Calculations on interstitial Li in TiSi2 (Fddd, no. 70) with PBEsol on r2SCAN geometries (remark: not checked against measurements) yield a solution energy of Li relative to bulk Li of 2.47 eV.